First-principles data

formula; system; theory; remark; result
gas-phase reaction Ru(dmbd)(CO)2 + Si(NH2)4 → RuH(NHSi(NH2)3)(dmbd)(CO)2; "second reactant: a molecular model of an amino group; surface modeled: silicon nitride; dmbd: 2,3-dimethylbutadiene"; r²SCAN-D4//ωB97X-D3(BJ); "not checked against measurements; part of the path wasn't followed, so the barrier may be higher"; Δ‡H at 298 K (singlet PES, referenced to separated reactants) 69.6 kJ/mol
gas-phase reaction InMe2(tBu) → InHMe2 + Me2C=CH2; -; r²SCAN-D4//PBE0-D3(BJ); not checked against measurements; single-step enthalpy barrier at 298 K 135.7 kJ/mol
gas-phase reaction Al(CH2CHCH2)(N(CH3)2)2 → AlH(CH2CHCH2)(N(CH3)2) + CH3NCH2; -; ωB97M(2)//PBE0-D3(BJ); the same calculation in ωB97M-V missed its lab check on main-group barriers; single-step activation enthalpy at 298 K 173.6 kJ/mol
protolytic elimination of CH3CHCH2 from Rh(CH2CHCH2)(CO)2 + N2H4 to form Rh(NH2NH)(CO)2 in the gas phase; -; ωB97M-V//ωB97X-D3(BJ); this method missed its lab check on activation energies; Δ‡H at 298 K (singlet PES, referenced to separated reactants) 78.4 kJ/mol
the gas-phase reaction GaH2(OiPr) → GaH + iPrOH; -; r²SCAN-D4//PBE0-D3(BJ); not checked against measurements; single-step enthalpy barrier at 298 K 217.7 kJ/mol
the gas-phase oxidative addition Rh(C2H4)Cp + NH3 → RhH(C2H4)(NH2)Cp; -; PW6B95-D3(BJ)//ωB97X-D3(BJ); the same calculation in ωB97M-V missed its lab check on activation energies; Δ‡H at 298 K (singlet PES, referenced to separated reactants) 34.7 kJ/mol
gas-phase reaction Al(C2H5)2(CH3) → AlH(C2H5)(CH3) + C2H4; -; ωB97M-V//PBE0-D3(BJ); this method missed its lab check on main-group barriers; single-step activation enthalpy at 298 K 126.6 kJ/mol
gas-phase reaction BH2(OSiMe3) → BH + SiMe3(OH); -; ωB97M(2)//PBE0-D3(BJ); "not checked against measurements; the saddle lies below the separated products"; single-step enthalpy barrier at 298 K 461.3 kJ/mol
gas-phase reaction RuCl3 + SiH4 → RuHCl2 + SiH3Cl; -; r²SCAN-D4//PBE0-D3(BJ); "not checked against measurements; the reactants first form a complex; oxidative addition wasn't searched"; enthalpy of activation at 298 K (one step, relative to separated reactants) -32.0 kJ/mol
gas-phase abstraction from ScBr3 by atomic hydrogen to form ScBr2 and HBr; -; CCSD(T)//ωB97X-D3(BJ); "the same calculation in ωB97M-V missed its lab check on activation energies; the saddle lies below the separated products; its basis overbinds saddles with such heavy atoms, so the barrier is probably too low"; enthalpy barrier at 298 K with respect to the free reactants on the doublet potential energy surface 14.2 kJ/mol
the gas-phase protolysis WOCl4 + CH3OH → WO(CH3O)Cl3 + HCl; -; CCSD(T)//ωB97X-D3(BJ); "the same calculation in ωB97M-V missed its lab check on activation energies; its basis overbinds saddles with such heavy atoms, so the barrier is probably too low"; Δ‡H at 298 K (singlet PES, referenced to separated reactants) -9.4 kJ/mol
gas-phase reaction GaMe2(OiPr) + NH3 → GaMe2(NH2) + iPrOH; -; r²SCAN-D4//PBE0-D3(BJ); "not checked against measurements; the saddle lies below the separated products; the reactants first form a complex; the barrier from the reactants' complex may be much higher"; enthalpy of activation at 298 K (one step, relative to separated reactants) -28.1 kJ/mol